| crystal | symmetry | case | functional | remark | result |
|---|---|---|---|---|---|
| Gd3CI3 | P21/m, #11 | Zr_Gd (3-fold site), 1/12 substitution | HSE | - | net spin moment of the cell 80.07 μB; largest spin moment on one atom 7.150 μB |
| CaLaNi4In2 | Pmm2, #25 | neutral Ni_Ca, 32-atom supercell, elemental reference states | MS-B86bl | doubtful: it includes the strain energy of another functional's geometry | defect formation energy 2.13 eV |